Simulation summary

Pd₂RhAl (No. 123) / HSE06 hybrid DFT / V/N: 14 A^3/atom
Mo2NbRu2Cu (P4mm) / PET-OMat-S (machine-learned potential) / V/N: 15 A^3/atom